DFT results

Within DFT (PBEsol), Y₂AsN (space group #123) is found to have a lowest q = 0 optical phonon frequency ν_opt (minus sign if imaginary) of -174.9 cm⁻¹. Within r2SCAN+D3(BJ), LaAlSb₂S₆ (space group #160) is found to have a lowest q = 0 optical phonon frequency ν_opt (minus sign if imaginary) of -46.02 cm⁻¹. Within PET-OMAD-S (machine-learned potential), MgZr₃N (space group #47) is found to have a lowest q = 0 optical phonon frequency ν_opt (minus sign if imaginary) of 134.5 cm⁻¹. YCuSTe (space group #166) was studied in r2SCAN+D3(BJ), where its lowest q = 0 optical phonon frequency ν_opt (minus sign if imaginary) equals 12.93 cm⁻¹, its average high-frequency dielectric constant equals 9.287 and its long-wavelength index of refraction (isotropic average) equals 3.047. Ga₂NP (space group #160) (+3% biaxial strain in the (0001) plane, other dimensions held) was studied in r2SCAN meta-GGA, where its lowest q = 0 optical phonon frequency ν_opt (minus sign if imaginary) equals 73.45 cm⁻¹. InSnSb (space group #156) (+1.5% uniaxial strain along [0001], other dimensions held) was studied in SevenNet-0 (machine-learned potential), where its lowest q = 0 optical phonon frequency ν_opt (minus sign if imaginary) equals 58.54 cm⁻¹. CaCu2SiS4 (space group I-42m) was studied in DFT (PBEsol), where its lowest q = 0 optical phonon frequency ν_opt (minus sign if imaginary) equals 57.30 cm⁻¹, its average high-frequency dielectric constant equals 7.069, its long-wavelength index of refraction (isotropic average) equals 2.659 and its linear birefringence (e-ray index minus o-ray index) equals -0.103. β-PtO2 (space group Pnnm) (-3% uniaxial strain along [001]) was studied in DFT (PBEsol), where its lowest q = 0 optical phonon frequency ν_opt (minus sign if imaginary) equals 178.8 cm⁻¹. HgF (space group #139) was studied in LDA+SOC, where its lowest q = 0 optical phonon frequency ν_opt (minus sign if imaginary) equals 45.42 cm⁻¹. Within DFT (PBEsol), NaBaAgGeSe₄ (space group #82) is found to have a lowest q = 0 optical phonon frequency ν_opt (minus sign if imaginary) of 31.58 cm⁻¹. Within DFT (PBEsol), Ru₂AlCu (space group #166) is found to have a lowest q = 0 optical phonon frequency ν_opt (minus sign if imaginary) of 81.77 cm⁻¹. Cd₅SSeTe₃ (space group #160) (+1.6% uniaxial strain along [0001]) was studied in PET-OMAD-S (machine-learned potential), where its lowest q = 0 optical phonon frequency ν_opt (minus sign if imaginary) equals 20.20 cm⁻¹.